First-principles data

Within r2SCAN, RbAlF4 (rubidium aluminum fluoride) (P4/mbm, tetragonal) is found to have a convex hull distance ΔE_hull of 0.0 meV atom⁻¹, a cohesive energy of the solid of 4.96 eV atom⁻¹ and a crystallographic density Dx of 3.81 g/cm³.
HgCu2SiSe2S2 (C2, monoclinic) was studied in r2SCAN, where its convex hull distance ΔE_hull equals 21 meV atom⁻¹, its cohesive energy of the solid equals 3.41 eV atom⁻¹, its crystallographic density Dx equals 5.77 g/cm³ and its formation energy with SOC equals -0.423 eV atom⁻¹.
Within r2SCAN, rock-salt NaF is found to have a convex hull distance ΔE_hull of 0.0 meV atom⁻¹, a cohesive energy of the solid of 3.93 eV atom⁻¹ and a crystallographic density Dx of 2.88 g/cm³. As measured, it has a cohesive energy of 3.92 eV per atom (NaCl structure) and a density of 2.79 g/cm³ (293 K).
Hf2La2O5Se2 (I4/mmm, tetragonal) was studied in r2SCAN, where its convex hull distance ΔE_hull equals 15 meV atom⁻¹, its cohesive energy of the solid equals 6.99 eV atom⁻¹, its crystallographic density Dx equals 7.09 g/cm³ and its formation energy with SOC equals -3.363 eV atom⁻¹.
Within r²SCAN+U, Ba2SrCr2O8 (barium strontium chromium oxide) (P1, triclinic) is found to have a convex hull distance ΔE_hull of 7 meV atom⁻¹ and a crystallographic density Dx of 5.03 g/cm³.
ordered Ba0.8Sr0.2Te (R-3m, rhombohedral) was studied in r²SCAN+rVV10, where its convex hull distance ΔE_hull equals 5 meV atom⁻¹, its cohesive energy of the solid equals 4.43 eV atom⁻¹, its crystallographic density Dx equals 5.05 g/cm³ and its formation energy with SOC equals -2.088 eV atom⁻¹.
Within r²SCAN+rVV10, HfSeS (P3m1, trigonal) is found to have a convex hull distance ΔE_hull of 2 meV atom⁻¹, a cohesive energy of the solid of 5.83 eV atom⁻¹, a crystallographic density Dx of 6.74 g/cm³ and a formation energy with SOC of -1.671 eV atom⁻¹.
Ca6AlN5 (calcium aluminum nitride) (P6_3/mcm, hexagonal) was studied in r2SCAN, where its convex hull distance ΔE_hull equals 8 meV atom⁻¹, its cohesive energy of the solid equals 4.43 eV atom⁻¹ and its crystallographic density Dx equals 2.71 g/cm³.